DFT results

OH-terminated α-cristobalite SiO$_{2}$(101) with 4.9 OH nm⁻² as single silanols, reaction O-GaMe2* + AcOH → O-GaMe(OAc)* + CH4 (co-reactant's ligand exchange; following O-H* + GaMe3 → O-GaMe2* + CH4; the grafted Ga is bonded to one O and one OH of the surface), 1.63 nm² cell by rev-vdW-DF2//r2SCAN+rVV10 (remark: not checked against measurements; includes a rearrangement of the surface) => initial-state adsorption energy ΔE$_{ads}$ (negative if energetically favourable) -0.93 eV